We ran r²SCAN on the PrSi2 (105) surface [#141] and found that its electron work function is 3.72 eV.